Calculated properties

[TM] ordered Ga₀.₆₂₅Al₀.₃₇₅Sb₀.₅As₀.₅ (Amm2) (remark: doubtful: it includes the strain energy of another functional's geometry): mixing energy relative to Ga₅Al₃Sb₈ and Ga₅Al₃As₈ in the Amm2 structure = 33.33 meV/atom